DFT results

Crystal  Space group  Case  Method  Remark  Result
TaTiFe4  F-43m, no. 216  -  GGA-PBEsol  -  lowest optical-branch frequency at the BZ center (negative for an imaginary mode) 145.0 cm⁻¹
Pd2Ni4ZnCd5  I4/mmm, no. 139  -  GGA-PBEsol  -  longitudinal wave velocity of the polycrystalline aggregate 4.410 km s⁻¹; isotropic aggregate V_S 2.044 km s⁻¹; elastic Debye temperature θ_D 280.3 K
Ga3Al2AsBi4  Imm2, no. 44  keeping the Ga3Al2AsSb4 lattice  r²SCAN  -  lowest optical-branch frequency at the BZ center (negative for an imaginary mode) 27.82 cm⁻¹
Cd3SSe2  C2/m  -  GGA-PBEsol  doubtful: the gap is so narrow that the bands may be crossed or inverted  computed lowest direct bandgap 0.215 eV
BaSr3SSe3  Pmmm, no. 47  -  PET-MAD-S 1.6 (machine-learned potential)  -  isotropic aggregate V_S 2.587 km s⁻¹; elastic Debye temperature θ_D 270.3 K
Ca2RhCuGa  Imm2, no. 44  under an applied pressure of 2 GPa  PBEsol+DMFT  -  largest long-lived d-shell local moment in the paramagnetic state 0.038 Bohr magnetons; maximum equal-time d-shell moment 1.026 Bohr magnetons; quasiparticle mass renormalization 1.026
SrO  P6_3/mmc, no. 194  starting from the wurtzite structure  LDA  -  energy difference ΔE vs. the rock salt (B1) structure 94.11 meV/atom
Zr2Zn2Al3In  Fmmm  -  PET-OMat-S (machine-learned potential)  -  mean atomic volume 17.8 Å3/atom
LaIr2Al3  P6/mmm  -  r²SCAN  -  c-axis resistivity scaling figure of merit (ρ_0λ) 7.462 10⁻¹⁶ Ω m²
Nb5Mo3  P4/mmm  -1% biaxial strain in the (100) plane  r2SCAN+D3(BJ)-ATM  -  mean atomic volume 16.6 Å3/atom
CsSr2O6I  R-3, no. 148  -  PBEsol+D3(BJ)  -  bulk modulus 60 GPa
Sc2Co  I4/mcm, no. 140  -  HSE06  -  density of states within about 0.2 eV of the Fermi energy 0.830 states/eV per atom